{"compound": "silicon carbide", "space_group": "F-43m", "system": "C vacancy at the C-core 30° Shockley partial, Burgers vector 1/6⟨112⟩, line along ⟨110⟩, glide plane (111), core structure: glide set, with its core atoms paired along the line, one defect per 12.3 Å of line", "method": "r²SCAN", "remark": "this method missed its lab check in Si", "binding energy to the dislocation (positive = attractive) at a Fermi level 0.49 eV above the VBM [eV]": 2.34, "binding energy to the dislocation (positive = attractive) at a Fermi level 1.72 eV above the VBM [eV]": 3.78}